Computed values

C2CsI3N2 [#59], N-site P (P_N), 1 in 8; r2SCAN+D4; substitution energy E_sub: 1.60 eV
IrNb3Pt2(110) [#123], 6.0 Å film; r2SCAN; average DOS within approximately ±0.2 eV of the Fermi level: 0.953 states/eV per atom
MgBeZn2Te4 [P3m1], Al substituting for Zn (site 1 of 2), 1 in 8; PBEsol (remark: doubtful); cell spin magnetic moment: 0.341 μ_B; largest local magnetic moment (spin contribution): 0.026 μ_B
HgZn3Te4 [Pmm2], neutral Te interstitial, 32-atom cell; SOGGA; calculated width of the largest electronic gap close to EF: 0.435 eV; calculated electronic gap between occupied and empty levels: 0.435 eV
CaGeO7SiZr [#1]; PBEsol (remark: doubtful: two programs disagree under PBEsol); calculated bandgap energy: 4.41 eV
Al2CoS4 [#141]; GAM (remark: not the ground state); calculated width of the largest electronic gap close to EF: 0.211 eV; calculated electronic gap between occupied and empty levels: 0.211 eV
CdPd(110) [#123], 6.4 Å film; r2SCAN; calculated bandgap energy: 0.00 eV
LuScTa2O8 [P2], neutral Ta vacancy (site 1 of 2), 24-atom cell; r2SCAN; mean outward displacement of first-shell atoms from the defect site: 0.044 Å; maximum host-atom displacement Δr_max: 0.832 Å
Pt2SrZr [#123]; PET-MAD-S 1.6 (machine-learned potential) (remark: without LO-TO splitting); highest Γ-point phonon frequency: 188 cm^-1
CuRhSnTi [#216]; HSE06; calculated bandgap energy: 0.30 eV
Co5V [#12]; SevenNet-0 (machine-learned potential); formation energy per atom: -0.12 eV atom⁻¹
BI12Zr6 [#148], Zr-site Pb (Pb_Zr), 1 in 12; HSE06 (remark: doubtful: the average over energy may be far from the value at the Fermi level itself, and can even change the other way); average DOS within approximately ±0.4 eV of the Fermi level: 0.031 states/eV per atom